bare W(110), reaction IMe → C5H7N2* + H* (by C-H scission; IMe = 1,3-dimethylimidazol-2-ylidene), 1.13 nm² cell / r²SCAN+rVV10 (remark: not checked against measurements) / adsorbed-product state energy with respect to the isolated reactants (with annealing of the surface): -4.50 eV
surface reaction AlCl(ads) + H(ads) → Al(ads) + HCl(ads) on Ru(0001) / r²SCAN+rVV10//rev-vdW-DF2 (remark: this method puts whole depositions too far uphill) / reaction energy at infinite separation of the adsorbed species: 2.27 eV
surface reaction CH2C(O)O_ads → CHC(O)O_ads + H_ads on single-crystal Rh(211) / r²SCAN+rVV10//rev-vdW-DF2 (remark: not checked against measurements; the slab's lower magnetic state isn't used) / reaction energy at infinite separation of the adsorbed species: -0.05 eV
cyclo[C(CHC)CHCHCHCH]_ads → cyclo[C(CHC)CCHCHCH]_ads + H_ads at the iridium (111) surface / rev-vdW-DF2 (remark: not checked against measurements) / reaction energy at infinite separation of the adsorbed species: 0.53 eV
amorphous SiO2 with 4.1 OH per nm², reaction O-H* + Ru(PhEt)(Et-chd) → O-Ru(PhEt)(Et-chd·H)* (Ru(PhEt)(Et-chd) = (1-ethyl-1,4-cyclohexadiene)(ethylbenzene)ruthenium), 1.45 nm² cell / ωB97M-V//r²SCAN+rVV10 (remark: not checked against measurements; one patch of a glass that a learned potential made; the slab has a lower form) / ΔEr for forming the adsorbed products from the non-interacting reactants: -1.54 eV
the reaction N2* → 2 N* on Mo(111) / rev-vdW-DF2 (remark: not checked against measurements) / reaction energy at infinite separation of the adsorbed species: -1.75 eV
AlH3I* + TiI3* ⟶ TiHI3* + AlH2I* step at the Al-terminated γ-TiAl (110) slab / r²SCAN+rVV10//rev-vdW-DF2 (remark: this method puts whole depositions too far uphill; a bond is so stretched that an adsorbate may be little more than its pieces; the slab's lower magnetic state isn't used) / reaction energy at infinite separation of the adsorbed species: -0.23 eV
amorphous Al2O3 with 7.2 OH per nm², reaction O-[C3H9Si]* + MoOCl4 → O-MoCl4(O[C3H9Si])* at a full inhibitor layer of (dimethylamino)trimethylsilane (bound by SiMe3(NMe2) + H* → SiC3H9* + C2H7N; 2.7 per nm²), 1.11 nm² cell / HSE06-D3(BJ)//r²SCAN+rVV10 (remark: not checked against measurements; one patch of a glass that a learned potential made; the slab has a lower form) / ΔEr for forming the adsorbed products from the non-interacting reactants: -1.06 eV